| Crystal | Symmetry | System | Method | Electron work function [eV] |
|---|---|---|---|---|
| AgAuS2 | C2/m | (010) surface, 3.6 Å film | MVS | 6.11 |